| compound | symmetry | case | functional | remark | result |
|---|---|---|---|---|---|
| the product complex of the gas-phase ligand exchange CoCl2 + AlH(CH3)2 → CoHCl + Al(CH3)2Cl | - | quartet | r2SCAN-D4//ωB97X-D3(BJ) | not checked against measurements | relative enthalpy at 298 K (vs. separated reactants) -166.4 kJ/mol |
| interstitial Fe in amorphous HfO2 | - | q = -1, midgap Fermi level, mean over the most stable site in each supercell | PBEsol on r2SCAN geometries | not checked against measurements; a learned potential made the glass; charge or spin leaves the guest in some cells; the glass settled further in some cells; this method may prefer other sites | heat of solution relative to bulk Fe 3.87 eV; solution energy (atomic Fe reference) -1.79 eV |
| amorphous InGaZnO_x (In/Ga/Zn molar ratio 3/2/1) | - | O atom (bonded to 2 In and 1 Zn; to 2 In and 2 Zn without the defect; 2.53 Å from the defect) at an O vacancy holding one H (charge +1; as H on metal; the missing O was bonded to 1 In, 1 Ga and 2 Zn; nearest metals Ga at 1.9 Å, Zn at 2.3 Å, In at 2.5 Å, Zn at 2.6 Å and Ga at 3.2 Å) | HSE06 on r2SCAN geometries | such values missed their lab check; a learned potential made the glass; includes a lasting rearrangement of the glass | ¹⁷O NMR quadrupolar coupling parameter C_Q 5.32 MHz |
| BH3(ads) → BH2(ads) + H(ads) on Ru(0001) with 1.3 nm⁻² of preadsorbed hexafluoroacetylacetonate | - | 1.59 nm² cell, hfac: hexafluoroacetylacetonate | r2SCAN+rVV10//rev-vdW-DF2 | the same calculation in rev-vdW-DF2 missed its lab check on clean surfaces' barriers; the clean surface's cell may differ in width | transition-state destabilization relative to the clean surface, both energies referenced to the gas (positive = less stable) -0.05 eV |
| bare molybdenum (110) substrate | - | band of the C-H stretch of CH3 bonded to In and Mo (the higher in wavenumber of 2 such; one mode per cell) at the reacting site after the step InMe3 → InMe2* + Me*, supercell cross-section 1.1 nm² | r2SCAN+rVV10 | such values missed their lab check in r2SCAN+rVV10; the product may have lower forms | wave number (harmonic) 3036 1/cm; anharmonic wavenumber estimated from a Morse potential 2904 1/cm; ω_harm (D in place of H) 2204 1/cm |
| elemental silicon | Fd-3m | Cr_Si at a Lomer edge dislocation, Burgers vector 1/2⟨110⟩, line along ⟨110⟩, glide plane (001), core structure: 5/7 ring, one defect per 15.4 Å of line | r2SCAN | not checked against measurements; the crystal between the cell's cores is strongly sheared | (0/-1) transition level above the bulk valence band maximum for the defect in bulk material 0.77 eV |
| α-cristobalite SiO2(101) with 4.9 single silanols per nm² | - | F atom (bonded to Si of the surface) of reacted PF5 (split into F4HOP (with OH from the slab, with no bond to the surface) and F (on Si)), coverage 0.61 per nm² | HSE06 ΔSCF on r2SCAN+rVV10 geometries | not checked against measurements; other products may be lower | EB(F 1s) minus mean EB of the 5 F bonded to P in gaseous PF5 -2.41 eV |
| the gas-phase oxidative addition Pt(CH3)2(cod) + N2H4 → Pt(CH3)2(NH2)2(cod) | - | cod: 1,5-cyclooctadiene | transition-state theory with Eckart tunneling on r2SCAN-D4//ωB97X-D3(BJ) | the same calculation in ωB97M-V missed its lab check on rates; spin-contaminated; may be far slower at low pressure | log10 k at 100 °C (high-pressure limit, k in cm³ molecule⁻¹ s⁻¹) -46.5; log10 k at 200 °C (high-pressure limit, k in cm³ molecule⁻¹ s⁻¹) -39.6; log10 k at 300 °C (high-pressure limit, k in cm³ molecule⁻¹ s⁻¹) -35.1; log10 k at 400 °C (high-pressure limit, k in cm³ molecule⁻¹ s⁻¹) -31.9 |
| amorphous InGaZnO_x (In/Ga/Zn molar ratio 2/3/1) | - | O atom (neighbours Ga at 2.01 Å (which has 5 O), Ga at 2.03 Å (5 O), In at 2.10 Å (5 O), In at 2.39 Å (6 O)), melt-quench model no. 8, without defects, 1 eV smearing, energy calibration from the experimental ZnO peak position | r2SCAN with a full core hole | such values missed their lab check; a learned potential made the glass | O K-edge absorption threshold (taken at a cross-section of 0.25 Mb) 532.02 eV; center of gravity of the O K-edge absorption from 528 to 548 eV 538.41 eV; O K-edge NEXAFS peak position (1st of 4) 534.1 eV; O K-edge absorption peak energy (2nd of 4 peaks) 536.6 eV; photon energy at the 3rd of 4 O K-edge absorption maxima 540.0 eV; photon energy of the 4th of 4 absorption maxima at the oxygen K edge 545.8 eV |
| non-crystalline Ga-Zn oxide of metal composition Ga:Zn = 2:1 | - | Zn atom (bonded to 4 O; 3.83 Å from the defect) at interstitial H (charge +1; as a hydroxyl; nearest metals Ga at 2.4 Å, Zn at 2.5 Å, Zn at 2.6 Å, Ga at 2.8 Å and Ga at 3.1 Å) | r2SCAN | such values missed their lab check; a learned potential made the glass | ⁶⁷Zn quadrupole coupling C_Q (eQV_zz/h) -14.7 MHz; quadrupolar asymmetry 0.67 |
| porous carbon-doped oxide (SiCOH) with a methyl-to-silicon ratio of 2:3 (Si27C18O45H54 supercell) | - | reaction Si-O + CH3OH → Si-OCH3 + H-O of one molecule with one Si-O bond, initial state with the molecule beside one typical 1.62 Å bond, which joins the target Si (neighbors: 3 O, 1 C) to the leaving O (neighbors: 2 Si, bond angle 150°) | r2SCAN+rVV10 | the glass is a bond-switching model | Bader atomic charge Q of the attacked silicon centre 3.15 e; partial charge (Bader) on the leaving O -1.64 e; partial charge (Bader) on the molecule's O -1.17 e; atoms-in-molecules (AIM) net charge of the transferred hydrogen 0.61 e |
| Si2N2O (amorphous) | - | reaction Si-O + H2S → Si-SH + H-O of one molecule with one Si-O bond, attack at the Si of one SiO1N3 unit, 1.64 Å bond taken as typical, leaving O shared by 2 Si with a bridging angle of 133° | rev-vdW-DF2 on r2SCAN+rVV10 geometries | the same calculation in r2SCAN+rVV10 missed its lab check on reaction energies; a learned potential made the glass; the attacked bond doesn't fully break | reaction energy ΔE referenced to the isolated molecule and the bare glass, negative if favorable 2.44 eV |